Computed values

## gaseous AuCl(NH3)⁻, doublet, in loosely held pieces, anion of: amminechlorogold
ωB97X-D3(BJ) results
gold–chlorine distance: 2.427 Å
gold–nitrogen distance: 3.601 Å

## gaseous AuCl(C2H4)⁺, doublet, cation of: chloro(ethylene)gold
ωB97X-D3(BJ) results
gold–chlorine distance: 2.238 Å
Au–C distance (center to ligand): 2.230 Å
C2H4-Au-Cl angle: 180 degrees